DFT results

Nb2MoZn (#123), -2.25% uniaxial strain along [110], other dimensions held by r²SCAN => calculated E_gap 0.00 eV
Tl2PdHgCl6 (C2/m), +1.5% shear strain between [001] and [010] by B3PW91 => calculated E_gap 3.19 eV